When trigonal PbCdSnS₃ [#156] is calculated with CAM-B3LYP (remark: doubtful: it relaxed to a cell whose proportions differ from the given one's by over 8%), the theoretical smallest direct gap is 3.874 eV.

When triclinic ZnYGaSe₂STe [#1] (on the lattice of ZnInGaSe2STe) is calculated with DFT (PBEsol), the mean nearest-neighbour distance is 2.406 Å and the avg. NN distance at the Y site (4 neighbors) is 2.719 Å.

We ran r2SCAN meta-GGA on NaCl-type CsBr and found that its Poisson's ratio (Voigt–Reuss–Hill average) is 0.307, its polycrystalline longitudinal sound velocity is 2.319 km/s, its transverse acoustic velocity vT in polycrystalline form is 1.224 km/s and its elastic Debye temperature θD is 111.3 K. In the lab, CsBr (CsCl structure, Pm-3m) shows a longitudinal speed of sound of 2.464 km/s (polycrystal, derived from elastic constants and density, VRH average) and a Debye temperature of 136.5 K (300 K, from elastic constants, Hill average of single-crystal constants). In the lab, CsBr (CsCl type, Pm-3m) shows a transverse speed of sound of 1.413 km/s (single crystal, 286 K, Hill average of single-crystal constants, ultrasonic pulse). In the lab, CsBr (Pm-3m) shows a Poisson's ratio of 0.257 (polycrystal, 300 K, Hill average computed from single-crystal elastic constants).

We ran DFT-LDA on tetragonal Si₃C₂Ge [#119] (+3% biaxial strain in the (100) plane) and found that its DOS near EF (about ±0.2 eV) is 0.168 states/eV per atom.

When trigonal Ti₂N [#164] (on the lattice of Hf2N) is calculated with DFT-LDA, the average Fermi velocity is 1.893 10⁵ m/s.

When orthorhombic In₃AlAs₂Sb₂ [#25] (+1% uniaxial strain along [010]) is calculated with evGW@r2SCAN, the theoretical energy band gap is 0.51 eV.

We ran r2SCAN meta-GGA on orthorhombic La₄Ni₄As₂SbP [#44] and found that its density is 7.196 g cm⁻³, its mean nearest-neighbour distance is 2.602 Å, its lattice parameter a is 4.160 Å, its unit-cell parameter b is 16.68 Å, its unit-cell edge length c is 7.271 Å and its average distance between P and its 3 nearest neighbours is 2.289 Å.

When hexagonal GaP (-0.8% uniaxial strain along [11-20]) is calculated with r2SCAN meta-GGA, the strain energy is 0.666 meV per atom and the applied uniaxial stress (σ > 0 for tension) is -1.241 GPa.

When tetragonal ScTi₂Al₄ [#139] is calculated with HSE06 hybrid DFT, the DOS near EF (about ±0.2 eV) is 0.601 states/eV per atom, the Hill shear modulus is 75.92 GPa, the polycrystalline Young's modulus (Hill) is 184.1 GPa, the single-crystal elastic constant C11 is 179.4 GPa, the single-crystal elastic constant C12 is 82.85 GPa and the single-crystal elastic constant C13 is 60.24 GPa.

When tetragonal AgInSn₂ [#123] is calculated with PET-OMat-S (machine-learned potential), the volume per atom is 24.9 Å3/atom.

When tetragonal SrPdRhGe₂ [#119] (on the lattice of CaPdRhGe2) is calculated with DFT (PBEsol), the resistivity ρ at 300 K is 27.4 uOhm cm.

We ran DFT (PBEsol) on rhombohedral NaAsF₆ [#148] and found that its volume per atom is 14.9 Å3/atom.